Simulation summary

r²SCAN+rVV10 run on CoSi2(111) without adsorbates, its outer trilayer consisting of one Co plane between two Si planes, surface Si atom (bonded to 3 Co and 2 Si, and to N of the adsorbate; 0.1 Å above the adsorbate-free surface's top heavy atom) beside intact adsorbed Sn(NMe2)4, 0.91 nm⁻² coverage (remark: partly dissociated, with a bond stretched by over 18%; at best metastable, as a reacted form is lower) finished: shortest Si-Co bond distance = 2.25 Å, length of the longest silicon–cobalt bond = 2.33 Å, smallest bond length d(Si–Si) = 2.51 Å, maximum Si–Si bond length = 2.57 Å, surface–adsorbate Si–N bond length = 1.86 Å